Simulation summary

DFT-PBEsol predicts that B2 AlNi (remark: not checked against measurements) has an A_FS (sum of spin-up and spin-down) of 42.2 Å⁻², an average carrier speed at the Fermi level of 7.73 ×10⁵ m/s and a density of states at the Fermi level of 0.405 states/(eV atom). LAK predicts that CaZn5 (P6/mmm) (remark: not checked against measurements) has an A_FS (sum of spin-up and spin-down) of 25.2 Å⁻², an average carrier speed at the Fermi level of 9.85 ×10⁵ m/s and a density of states at the Fermi level of 0.299 states/(eV atom). RPBE gives Heusler ScCu2In (Fm-3m) (remark: not checked against measurements) an A_FS (sum of spin-up and spin-down) of 22.3 Å⁻², an average carrier speed at the Fermi level of 6.37 ×10⁵ m/s and a density of states at the Fermi level of 0.425 states/(eV atom). LAK predicts that δ-Ni2Al3 (P-3m1) (remark: not checked against measurements) has an A_FS (sum of spin-up and spin-down) of 20.8 Å⁻², an average carrier speed at the Fermi level of 8.40 ×10⁵ m/s and a density of states at the Fermi level of 0.217 states/(eV atom). r²SCAN+SOC predicts that PdAl (P213) (remark: not checked against measurements) has an A_FS (sum of spin-up and spin-down) of 16.4 Å⁻², an average carrier speed at the Fermi level of 6.61 ×10⁵ m/s and a density of states at the Fermi level of 0.245 states/(eV atom). TASK gives MoTaN (#129) (remark: not checked against measurements; the lattice has imaginary phonons at 295 K in one or more functionals) an A_FS (sum of spin-up and spin-down) of 23.2 Å⁻², an average carrier speed at the Fermi level of 8.56 ×10⁵ m/s and a density of states at the Fermi level of 0.222 states/(eV atom). TASK gives Heusler AlHfPd₂ (#225) (remark: not checked against measurements; the lattice has imaginary phonons at 295 K in one or more functionals) an A_FS (sum of spin-up and spin-down) of 28.1 Å⁻², an average carrier speed at the Fermi level of 6.11 ×10⁵ m/s and a density of states at the Fermi level of 0.490 states/(eV atom). DFT-r2SCAN gives half-Heusler MgPtSb (F-43m) (remark: not checked against measurements) an A_FS (sum of spin-up and spin-down) of 26.6 Å⁻², an average carrier speed at the Fermi level of 9.25 ×10⁵ m/s and a density of states at the Fermi level of 0.400 states/(eV atom). LAK predicts that CsCl-type MgRh (Pm-3m) (remark: not checked against measurements) has an A_FS (sum of spin-up and spin-down) of 39.6 Å⁻², an average carrier speed at the Fermi level of 8.24 ×10⁵ m/s and a density of states at the Fermi level of 0.445 states/(eV atom). LAK gives δ-Ni₃Sb (in the setting with a < b) (remark: not checked against measurements) an A_FS (sum of spin-up and spin-down) of 35.7 Å⁻², an average carrier speed at the Fermi level of 4.57 ×10⁵ m/s and a density of states at the Fermi level of 0.700 states/(eV atom). r²SCAN+SOC predicts that Au3In (Pmmn) (with the a axis shorter than b) (remark: not checked against measurements) has an A_FS (sum of spin-up and spin-down) of 31.1 Å⁻², an average carrier speed at the Fermi level of 12.4 ×10⁵ m/s and a density of states at the Fermi level of 0.297 states/(eV atom). TASK gives CoW₂B₂ (#71) (remark: not checked against measurements) an A_FS (sum of spin-up and spin-down) of 28.8 Å⁻², an average carrier speed at the Fermi level of 4.54 ×10⁵ m/s and a density of states at the Fermi level of 0.457 states/(eV atom). TASK predicts that CsCl-type BeRh (remark: not checked against measurements) has an A_FS (sum of spin-up and spin-down) of 55.1 Å⁻², an average carrier speed at the Fermi level of 9.35 ×10⁵ m/s and a density of states at the Fermi level of 0.568 states/(eV atom). DFT-r2SCAN gives B19 RhMo (#51) (remark: not checked against measurements; the lattice has imaginary phonons at 295 K in one or more functionals) an A_FS (sum of spin-up and spin-down) of 48.3 Å⁻², an average carrier speed at the Fermi level of 6.38 ×10⁵ m/s and a density of states at the Fermi level of 0.730 states/(eV atom). TASK gives AlNb₂C MAX phase (#194) (remark: not checked against measurements) an A_FS (sum of spin-up and spin-down) of 22.8 Å⁻², an average carrier speed at the Fermi level of 6.60 ×10⁵ m/s and a density of states at the Fermi level of 0.361 states/(eV atom). TASK predicts that Heusler AlZrCu₂ (remark: not checked against measurements) has an A_FS (sum of spin-up and spin-down) of 24.8 Å⁻², an average carrier speed at the Fermi level of 8.03 ×10⁵ m/s and a density of states at the Fermi level of 0.286 states/(eV atom). DFT-HSE06 gives Zr₂Si (#140) (remark: not checked against measurements) an A_FS (sum of spin-up and spin-down) of 15.1 Å⁻², an average carrier speed at the Fermi level of 5.70 ×10⁵ m/s and a density of states at the Fermi level of 0.370 states/(eV atom). DFT-PBEsol predicts that D022 Ni₃Ta (#139) (remark: not checked against measurements) has an A_FS (sum of spin-up and spin-down) of 23.1 Å⁻², an average carrier speed at the Fermi level of 4.97 ×10⁵ m/s and a density of states at the Fermi level of 0.376 states/(eV atom). TASK predicts that NiAs-type BiPt (remark: not checked against measurements) has an A_FS (sum of spin-up and spin-down) of 30.9 Å⁻², an average carrier speed at the Fermi level of 11.2 ×10⁵ m/s and a density of states at the Fermi level of 0.411 states/(eV atom). r²SCAN+SOC predicts that Heusler LiAg2In (Fm-3m) (remark: not checked against measurements) has an A_FS (sum of spin-up and spin-down) of 32.0 Å⁻², an average carrier speed at the Fermi level of 13.4 ×10⁵ m/s and a density of states at the Fermi level of 0.268 states/(eV atom). DFT-PBEsol gives L10 ZnPt (remark: not checked against measurements) an A_FS (sum of spin-up and spin-down) of 29.2 Å⁻², an average carrier speed at the Fermi level of 12.0 ×10⁵ m/s and a density of states at the Fermi level of 0.219 states/(eV atom). DFT-r2SCAN gives NiSc (#221) (remark: not checked against measurements) an A_FS (sum of spin-up and spin-down) of 42.6 Å⁻², an average carrier speed at the Fermi level of 6.37 ×10⁵ m/s and a density of states at the Fermi level of 0.651 states/(eV atom). DFT-HSE06 predicts that PtPb (P63/mmc) (remark: not checked against measurements) has an A_FS (sum of spin-up and spin-down) of 29.2 Å⁻², an average carrier speed at the Fermi level of 11.8 ×10⁵ m/s and a density of states at the Fermi level of 0.354 states/(eV atom). r²SCAN+SOC gives rock-salt NbC (#225) (remark: not checked against measurements) an A_FS (sum of spin-up and spin-down) of 42.7 Å⁻², an average carrier speed at the Fermi level of 8.59 ×10⁵ m/s and a density of states at the Fermi level of 0.350 states/(eV atom).